1. Sc2Pt5Al (Pbam): r²SCAN orbital-resolved DOS at EF for Sc 3d (eV⁻¹ per Sc atom) 0.41, orbital-resolved DOS at EF for Pt 5d (eV⁻¹ per Pt atom) 0.37, orbital-resolved DOS at EF for Al 3p (eV⁻¹ per Al atom) 0.31
2. Hg4TeS3 (Pmn21): r2SCAN+rVV10 orbital-resolved DOS at EF for Hg 5d (eV⁻¹ per Hg atom) 0.001, orbital-resolved DOS at EF for Te 5s (eV⁻¹ per Te atom) 0.00, orbital-resolved DOS at EF for Te 5p (eV⁻¹ per Te atom) 0.009, orbital-resolved DOS at EF for S 3p (eV⁻¹ per S atom) 0.006
3. PdMg2Ca8 (C2/m): r²SCAN orbital-resolved DOS at EF for Ca 3d (eV⁻¹ per Ca atom) 0.87, orbital-resolved DOS at EF for Pd 4d (eV⁻¹ per Pd atom) 0.075
4. Ga2Pt4ScY (P-6m2): r²SCAN orbital-resolved DOS at EF for Y 4d (eV⁻¹ per Y atom) 0.55, orbital-resolved DOS at EF for Sc 3d (eV⁻¹ per Sc atom) 0.64, orbital-resolved DOS at EF for Pt 5d (eV⁻¹ per Pt atom) 0.19, orbital-resolved DOS at EF for Ga 4s (eV⁻¹ per Ga atom) 0.044, orbital-resolved DOS at EF for Ga 4p (eV⁻¹ per Ga atom) 0.64
5. Ga3FeSr2 (P63/mmc): r²SCAN orbital-resolved DOS at EF for Sr 4d (eV⁻¹ per Sr atom) 0.22, orbital-resolved DOS at EF for Fe 3d (eV⁻¹ per Fe atom) 0.74, orbital-resolved DOS at EF for Ga 4s (eV⁻¹ per Ga atom) 0.031, orbital-resolved DOS at EF for Ga 4p (eV⁻¹ per Ga atom) 0.18
6. Co9TbSi2 (I41/amd): r²SCAN orbital-resolved DOS at EF for Tb 5d (eV⁻¹ per Tb atom) 0.53, orbital-resolved DOS at EF for Co 3d (eV⁻¹ per Co atom) 0.72, orbital-resolved DOS at EF for Si 3p (eV⁻¹ per Si atom) 0.36
7. ZnNi2La2 (C2/c): r²SCAN orbital-resolved DOS at EF for La 5d (eV⁻¹ per La atom) 0.81, orbital-resolved DOS at EF for La 4f (eV⁻¹ per La atom) 0.086, orbital-resolved DOS at EF for Ni 3d (eV⁻¹ per Ni atom) 0.42, orbital-resolved DOS at EF for Zn 3d (eV⁻¹ per Zn atom) 0.010
8. Ca3Au2 (R-3): r²SCAN orbital-resolved DOS at EF for Ca 3d (eV⁻¹ per Ca atom) 0.43, orbital-resolved DOS at EF for Au 5d (eV⁻¹ per Au atom) 0.035
9. SrLaRh2In4 (Amm2): r²SCAN orbital-resolved DOS at EF for Sr 4d (eV⁻¹ per Sr atom) 0.28, orbital-resolved DOS at EF for La 5d (eV⁻¹ per La atom) 0.51, orbital-resolved DOS at EF for La 4f (eV⁻¹ per La atom) 0.064, orbital-resolved DOS at EF for Rh 4d (eV⁻¹ per Rh atom) 0.38, orbital-resolved DOS at EF for In 5s (eV⁻¹ per In atom) 0.056, orbital-resolved DOS at EF for In 5p (eV⁻¹ per In atom) 0.32
10. SnRu2Y2 (C2/c): r²SCAN orbital-resolved DOS at EF for Y 4d (eV⁻¹ per Y atom) 0.22, orbital-resolved DOS at EF for Ru 4d (eV⁻¹ per Ru atom) 0.25, orbital-resolved DOS at EF for Sn 5s (eV⁻¹ per Sn atom) 0.023, orbital-resolved DOS at EF for Sn 5p (eV⁻¹ per Sn atom) 0.19
11. RhRuMgSi (F-43m): r²SCAN orbital-resolved DOS at EF for Ru 4d (eV⁻¹ per Ru atom) 0.50, orbital-resolved DOS at EF for Rh 4d (eV⁻¹ per Rh atom) 0.21, orbital-resolved DOS at EF for Si 3p (eV⁻¹ per Si atom) 0.15
12. barium iridate (R-3m): r²SCAN orbital-resolved DOS at EF for Ba 5d (eV⁻¹ per Ba atom) 0.061, orbital-resolved DOS at EF for Ir 5d (eV⁻¹ per Ir atom) 1.04, orbital-resolved DOS at EF for O 2p (eV⁻¹ per O atom) 0.27
13. SnAlSr2Te5 (Cmc21): r2SCAN+rVV10 orbital-resolved DOS at EF for Sr 4d (eV⁻¹ per Sr atom) 0.079, orbital-resolved DOS at EF for Al 3p (eV⁻¹ per Al atom) 0.053, orbital-resolved DOS at EF for Sn 5s (eV⁻¹ per Sn atom) 0.54, orbital-resolved DOS at EF for Sn 5p (eV⁻¹ per Sn atom) 0.13, orbital-resolved DOS at EF for Te 5s (eV⁻¹ per Te atom) 0.007, orbital-resolved DOS at EF for Te 5p (eV⁻¹ per Te atom) 0.31
14. RuZrMgSc (P4mm): r²SCAN orbital-resolved DOS at EF for Sc 3d (eV⁻¹ per Sc atom) 0.39, orbital-resolved DOS at EF for Zr 4d (eV⁻¹ per Zr atom) 0.66, orbital-resolved DOS at EF for Ru 4d (eV⁻¹ per Ru atom) 0.27
15. In4ZnMg2Sr (R-3m): r²SCAN orbital-resolved DOS at EF for Sr 4d (eV⁻¹ per Sr atom) 0.45, orbital-resolved DOS at EF for Zn 3d (eV⁻¹ per Zn atom) 0.007, orbital-resolved DOS at EF for In 5s (eV⁻¹ per In atom) 0.065, orbital-resolved DOS at EF for In 5p (eV⁻¹ per In atom) 0.35
16. Ca3Pd3Al (Cmcm): r²SCAN orbital-resolved DOS at EF for Ca 3d (eV⁻¹ per Ca atom) 0.31, orbital-resolved DOS at EF for Pd 4d (eV⁻¹ per Pd atom) 0.18, orbital-resolved DOS at EF for Al 3p (eV⁻¹ per Al atom) 0.73
17. SnPd2Zr2 (P4/mbm): r²SCAN orbital-resolved DOS at EF for Zr 4d (eV⁻¹ per Zr atom) 0.79, orbital-resolved DOS at EF for Pd 4d (eV⁻¹ per Pd atom) 0.16, orbital-resolved DOS at EF for Sn 5s (eV⁻¹ per Sn atom) 0.023, orbital-resolved DOS at EF for Sn 5p (eV⁻¹ per Sn atom) 0.20
18. Ag2Lu (I4/mmm): r²SCAN orbital-resolved DOS at EF for Lu 5d (eV⁻¹ per Lu atom) 0.53, orbital-resolved DOS at EF for Lu 4f (eV⁻¹ per Lu atom) 0.001, orbital-resolved DOS at EF for Ag 4d (eV⁻¹ per Ag atom) 0.023
19. AuPt8Ca3 (R3m): r²SCAN orbital-resolved DOS at EF for Ca 3d (eV⁻¹ per Ca atom) 0.27, orbital-resolved DOS at EF for Pt 5d (eV⁻¹ per Pt atom) 0.60, orbital-resolved DOS at EF for Au 5d (eV⁻¹ per Au atom) 0.063
20. Cu3PdY2 (Fmmm): r²SCAN orbital-resolved DOS at EF for Y 4d (eV⁻¹ per Y atom) 1.05, orbital-resolved DOS at EF for Pd 4d (eV⁻¹ per Pd atom) 0.15, orbital-resolved DOS at EF for Cu 3d (eV⁻¹ per Cu atom) 0.090
21. Pt5Ni2Ge (Pbam): r²SCAN orbital-resolved DOS at EF for Ni 3d (eV⁻¹ per Ni atom) 0.67, orbital-resolved DOS at EF for Pt 5d (eV⁻¹ per Pt atom) 0.30, orbital-resolved DOS at EF for Ge 4s (eV⁻¹ per Ge atom) 0.039, orbital-resolved DOS at EF for Ge 4p (eV⁻¹ per Ge atom) 0.14
22. AlCdAu2Li4 (P-4m2): r²SCAN orbital-resolved DOS at EF for Au 5d (eV⁻¹ per Au atom) 0.073, orbital-resolved DOS at EF for Cd 4d (eV⁻¹ per Cd atom) 0.005, orbital-resolved DOS at EF for Al 3p (eV⁻¹ per Al atom) 0.73
23. Pt2Ti3Si3 (Cmcm): r²SCAN orbital-resolved DOS at EF for Ti 3d (eV⁻¹ per Ti atom) 1.10, orbital-resolved DOS at EF for Pt 5d (eV⁻¹ per Pt atom) 0.22, orbital-resolved DOS at EF for Si 3p (eV⁻¹ per Si atom) 0.13
24. AgSr2Sb (Amm2): r2SCAN+rVV10 orbital-resolved DOS at EF for Sr 4d (eV⁻¹ per Sr atom) 0.13, orbital-resolved DOS at EF for Ag 4d (eV⁻¹ per Ag atom) 0.006, orbital-resolved DOS at EF for Sb 5s (eV⁻¹ per Sb atom) 0.001, orbital-resolved DOS at EF for Sb 5p (eV⁻¹ per Sb atom) 0.093